Simulation summary

Compound  Space group  Functional  Remark  Result
As<sub>2</sub>CaPt<sub>5</sub>  Immm  DFT-r2SCAN  -  Pt 5d electron count per atom (filled states) 9.0; centroid of the occupied Pt 5d PDOS (E<sub>F</sub> = 0) -3.61 eV; As 4s electron count per atom (filled states) 1.7; centroid of the occupied As 4s PDOS (E<sub>F</sub> = 0) -12.60 eV; As 4p electron count per atom (filled states) 3.6; centroid of the occupied As 4p PDOS (E<sub>F</sub> = 0) -5.53 eV
Ce<sub>2</sub>N<sub>6</sub>NpU  P2<sub>1</sub>/c  DFT-r2SCAN  -  Ce 5d electron count per atom (filled states) 1.3; centroid of the occupied Ce 5d PDOS (E<sub>F</sub> = 0) -3.60 eV; Ce 4f electron count per atom (filled states) 1.1; centroid of the occupied Ce 4f PDOS (E<sub>F</sub> = 0) -0.61 eV; U 6d electron count per atom (filled states) 1.8; centroid of the occupied U 6d PDOS (E<sub>F</sub> = 0) -4.25 eV
CoMnSn  Pmmn  DFT-r2SCAN  -  Sn 5p electron count per atom (filled states) 3.1; centroid of the occupied Sn 5p PDOS (E<sub>F</sub> = 0) -3.76 eV
BiAlTeCl4  I-4  r2SCAN+rVV10  -  Te 5p electron count per atom (filled states) 4.1; occupied Te 5p band center relative to the valence band maximum -1.23 eV; Cl 3p electron count per atom (filled states) 5.5; occupied Cl 3p band center relative to the valence band maximum -2.44 eV
Rh<sub>5</sub>Sn  Cmmm  DFT-r2SCAN  -  Rh 4d electron count per atom (filled states) 8.2; centroid of the occupied Rh 4d PDOS (E<sub>F</sub> = 0) -2.77 eV; Sn 5s electron count per atom (filled states) 1.3; centroid of the occupied Sn 5s PDOS (E<sub>F</sub> = 0) -8.67 eV; Sn 5p electron count per atom (filled states) 2.6; centroid of the occupied Sn 5p PDOS (E<sub>F</sub> = 0) -4.44 eV
NSc<sub>2</sub>Zr  Immm  DFT-r2SCAN  -  Sc 3d electron count per atom (filled states) 1.7; centroid of the occupied Sc 3d PDOS (E<sub>F</sub> = 0) -1.52 eV; Zr 4d electron count per atom (filled states) 2.9; centroid of the occupied Zr 4d PDOS (E<sub>F</sub> = 0) -1.62 eV; N 2p electron count per atom (filled states) 4.2; centroid of the occupied N 2p PDOS (E<sub>F</sub> = 0) -4.51 eV
CCl<sub>18</sub>Tl<sub>4</sub>Zr<sub>6</sub>  C2/m  r2SCAN+rVV10  -  Cl 3p electron count per atom (filled states) 5.4; occupied Cl 3p band center relative to the valence band maximum -4.02 eV
CuSc2NpO8  C2/m  r2SCAN+U  Its Cu is formally divalent, but has no moment here. Opposed spins weren't tried, and may lie lower and have a far wider gap, so this state and its values may be false  Cu 3d electron count per atom (filled states) 9.0; occupied Cu 3d band center relative to the valence band maximum -4.06 eV; Sc 3d electron count per atom (filled states) 1.1; occupied Sc 3d band center relative to the valence band maximum -2.71 eV; Np 6d electron count per atom (filled states) 1.7; occupied Np 6d band center relative to the valence band maximum -4.15 eV
La2GeS5  P21/c  r2SCAN+rVV10  -  S 3p electron count per atom (filled states) 4.7; occupied S 3p band center relative to the valence band maximum -1.89 eV
SrAuZn11  C2/m  DFT-r2SCAN  -  Au 5d electron count per atom (filled states) 9.8; centroid of the occupied Au 5d PDOS (E<sub>F</sub> = 0) -5.35 eV; Zn 3d electron count per atom (filled states) 10; centroid of the occupied Zn 3d PDOS (E<sub>F</sub> = 0) -7.64 eV
Y6AgTe3Se2  C2/m  r2SCAN+rVV10  -  Te 5p electron count per atom (filled states) 4.5; centroid of the occupied Te 5p PDOS (E<sub>F</sub> = 0) -4.30 eV; Se 4p electron count per atom (filled states) 4.6; centroid of the occupied Se 4p PDOS (E<sub>F</sub> = 0) -5.00 eV
B<sub>2</sub>Eu<sub>2</sub>O<sub>6</sub>Zn  C2/m  DFT-r2SCAN  -  B 2p electron count per atom (filled states) 1.0; occupied B 2p band center relative to the valence band maximum -8.62 eV; O 2p electron count per atom (filled states) 4.9; occupied O 2p band center relative to the valence band maximum -6.93 eV
Cs₃PrAc₂Se₆  No. 12  r2SCAN+rVV10  -  Cs 5p electron count per atom (filled states) 6.0; occupied Cs 5p band center relative to the valence band maximum -7.76 eV; Pr 5d electron count per atom (filled states) 1.7; Ac 6d electron count per atom (filled states) 1.8; Ac 5f electron count per atom (filled states) 0.5; occupied Ac 5f band center relative to the valence band maximum -1.91 eV
niobium sesquioxide (Nb<sub>2</sub>O<sub>3</sub>)  R-3  DFT-r2SCAN  -  Nb 4d electron count per atom (filled states) 3.2; occupied Nb 4d band center relative to the valence band maximum -4.48 eV; O 2p electron count per atom (filled states) 4.9; occupied O 2p band center relative to the valence band maximum -6.43 eV
La<sub>8</sub>Sb<sub>5</sub>Sn  I-4  r2SCAN+rVV10  -  Sn 5p electron count per atom (filled states) 2.9; centroid of the occupied Sn 5p PDOS (E<sub>F</sub> = 0) -1.55 eV; Sb 5s electron count per atom (filled states) 1.5; centroid of the occupied Sb 5s PDOS (E<sub>F</sub> = 0) -9.29 eV; Sb 5p electron count per atom (filled states) 3.6; centroid of the occupied Sb 5p PDOS (E<sub>F</sub> = 0) -2.58 eV
AsO<sub>2</sub>Tl  Cc  r2SCAN+rVV10  -  As 4p electron count per atom (filled states) 1.8; occupied As 4p band center relative to the valence band maximum -3.75 eV; O 2p electron count per atom (filled states) 4.9; occupied O 2p band center relative to the valence band maximum -3.04 eV